Computed values

We ran HSE06 on InAl3N2As2 (Cm) (remark: doubtful: it includes the strain energy of another functional's geometry) and found that its ΔHf is -0.46 eV atom⁻¹.

In the lab, Ba3Sb2 (phase not stated) shows a formation enthalpy of -175 kcal/mol, or -1.518 eV/atom (298 K). We ran PET-OMat-S (machine-learned potential) on tribarium diantimonide (Ba3Sb2) (P-3m1) and found that its ΔHf is -1.01 eV atom⁻¹.

When MgPd2Al (Fm-3m) is calculated with HSE06 (remark: doubtful: it includes the strain energy of another functional's geometry), the ΔHf is -0.98 eV atom⁻¹.

We ran MACE-MPA-0 (machine-learned potential) on Hf3MoCN3 (Pm-3m) and found that its ΔHf is -1.24 eV atom⁻¹.

We ran LDA on KInC2O6 (R-3) and found that its ΔHf is -1.83 eV atom⁻¹.

We ran LDA on Al2SbBi (I-42d) (remark: doubtful: it includes the strain energy of another functional's geometry) and found that its ΔHf is -0.04 eV atom⁻¹.

When GeAs4STe6 (P-3m1) is calculated with LDA (remark: doubtful: it includes the strain energy of another functional's geometry), the ΔHf is -0.04 eV atom⁻¹.

We ran PET-MAD-S 1.6 (machine-learned potential) on Sc2SbTe (R3m) and found that its ΔHf is -1.21 eV atom⁻¹.

We ran rev-vdW-DF2 on Nb5RuCN5 (P3m1) (remark: doubtful: it includes the strain energy of another functional's geometry) and found that its ΔHf is -0.81 eV atom⁻¹.

When Au3NbSe4 (P-43m) is calculated with HSE06, the ΔHf is -0.43 eV atom⁻¹.

When cesium tetrabromopalladate(II) (Cs2PdBr4) (I4/mmm) is calculated with HSE06, the ΔHf is -1.45 eV atom⁻¹.

When KLaBaF6 (P3) is calculated with PBEsol+D3(BJ) (remark: doubtful), the ΔHf is -4.02 eV atom⁻¹.